a free-standing (010) film of 6 cation layers cut from polar orthorhombic (Pca21) HfO2, polar axis c, 2×1 cell, bare by HSE06 on r2SCAN+rVV10 geometries (remark: not checked against measurements; the k-mesh can miss a band edge) -> E_vac − E_VBM at the surface with the higher E_vac 8.89 eV, IE (lower-E_vac face) 8.86 eV, E_vac − E_CBM at the surface with the higher vacuum level 3.46 eV, electron affinity E_ea of the termination with the lower vacuum energy 3.43 eV, calculated bandgap energy (counting any surface states) 5.43 eV